Computed values

LAK ΔSCF on r2SCAN geometries run on glassy InGaZnO4, Zn atom (neighbours O at 1.92, 1.93 and 2.02 Å; H at 1.87 Å; nearest metal Ga at 2.93 Å; 1.87 Å from the defect) at an O vacancy holding one H (charge +1; as H on metal; the missing O was bonded to 2 In and 2 Zn; nearest metals Zn at 1.9 Å, In at 2.0 Å, In at 2.4 Å, Zn at 2.5 Å and Zn at 3.8 Å) (remark: not checked against measurements; a learned potential made the glass; without the cell's charged background, about 0.2 eV higher per unit of positive charge) finished: Zn 2p BE shift vs. mean Zn BE of the defect-free film = 0.20 eV